Formula; Symmetry; Case; Functional; Near-Fermi-level density of states (DOS, window half-width ≈ 0.2 eV) [states/eV per atom]
Pt4RhV5; P4/mmm; (101) face, film 10.6 angstroms in thickness; AM05; 1.054
B19 MoPt; -; (110) face, film 7.0 angstroms in thickness; HSE; 0.706